compound & symmetry & theory & volume [Å³ per atom] \\
\hline
BaPt2SnBi & #11 & r2SCAN+rVV10 & 24.9 \\
MgHfNiRh & #216 & r²SCAN & 15.4 \\